{"compound": "Rb2AuAsS4", "space_group": "P21/m", "method": "r²SCAN+rVV10", "first-neighbor distance r(As–S) [Å]": 2.14, "first-neighbor distance r(Au–S) [Å]": 2.30, "first-neighbor distance r(Rb–S) [Å]": 3.30}
{"compound": "Ir₂ZrHfLi₂Ge₂", "space_group": "P4̄m2", "method": "r2SCAN", "first-neighbor distance r(Hf–Ir) [Å]": 2.69, "first-neighbor distance r(Ir–Ge) [Å]": 2.69, "first-neighbor distance r(Li–Ge) [Å]": 2.70, "first-neighbor distance r(Li–Hf) [Å]": 2.70, "first-neighbor distance r(Li–Zr) [Å]": 2.71}
{"compound": "Gd₂Ca₃Sb₃O₁₄", "space_group": "C2/m", "method": "r2SCAN", "first-neighbor distance r(Sb–O) [Å]": 1.95, "first-neighbor distance r(Ca–O) [Å]": 2.24, "first-neighbor distance r(Gd–O) [Å]": 2.25}
{"compound": "Rb₂CdC₂O₆", "space_group": "R3̄m", "method": "r2SCAN", "first-neighbor distance r(C–O) [Å]": 1.29, "first-neighbor distance r(Cd–O) [Å]": 2.30, "first-neighbor distance r(Rb–O) [Å]": 2.88}
{"compound": "In₂Ag₆Mg", "space_group": "P4₂/mnm", "method": "r2SCAN", "first-neighbor distance r(Ag–In) [Å]": 2.88, "first-neighbor distance r(Mg–Ag) [Å]": 2.91}
{"compound": "HfBiSe", "space_group": "C2/m", "method": "r²SCAN+rVV10", "first-neighbor distance r(Hf–Se) [Å]": 2.64, "first-neighbor distance r(Bi–Hf) [Å]": 3.10}
{"compound": "Rh₃Mn₅", "space_group": "Cmmm", "method": "r2SCAN", "first-neighbor distance r(Mn–Rh) [Å]": 2.61, "NN Mn–Mn separation [Å]": 2.65}
{"compound": "AgMgCa₃", "space_group": "P2₁/m", "method": "r2SCAN", "NN Ag–Ag separation [Å]": 2.86, "first-neighbor distance r(Ca–Ag) [Å]": 3.02, "first-neighbor distance r(Ca–Mg) [Å]": 3.36}
{"compound": "InAg₅Sc₆", "space_group": "Cmmm", "method": "r2SCAN", "first-neighbor distance r(Sc–Ag) [Å]": 2.93, "first-neighbor distance r(Sc–In) [Å]": 3.02}
{"compound": "Dy₂O₃", "space_group": "P3̄m1", "method": "r2SCAN", "first-neighbor distance r(Dy–O) [Å]": 2.20}
{"compound": "Rh₅FeTi₂", "space_group": "Pbam", "method": "r2SCAN", "first-neighbor distance r(Fe–Rh) [Å]": 2.53, "first-neighbor distance r(Ti–Rh) [Å]": 2.62}
{"compound": "NbTiGe₂As₂", "space_group": "P4mm", "method": "r2SCAN", "NN Ge–Ge separation [Å]": 2.52, "first-neighbor distance r(Ti–As) [Å]": 2.69, "first-neighbor distance r(Nb–As) [Å]": 2.73}